{"formula": "CrPd9Ag2", "sg": "P4/mmm", "case": "Fe substituting for Cr, 1 in 4", "xc": "BEEF-vdW", "remark": "not the ground state; doubtful: it includes the strain energy of another functional's geometry", "energy of substitution [eV]": -0.1}
{"formula": "trigonal YIr2O6 (yttrium iridium oxide)", "sg": "P-31m", "xc": "DFT-HSE06", "remark": "not the ground state; doubtful: it includes the strain energy of another functional's geometry", "ΔH_f [eV/atom]": -1.5}
{"formula": "monoclinic La3SnO3 (lanthanum tin oxide)", "sg": "C2/m", "case": "substitutional Bi impurity at the Sn site (Bi_Sn), 1 in 4", "xc": "GAM", "remark": "doubtful: it includes the strain energy of another functional's geometry", "energy of substitution [eV]": -0.6}
{"formula": "rhombohedral F3 Mo1 Na3 O3", "sg": "R3", "xc": "DFT-HSE06", "calculated maximum gap around the Fermi energy [eV]": 5.593, "calculated E_LUMO − E_HOMO [eV]": 5.593}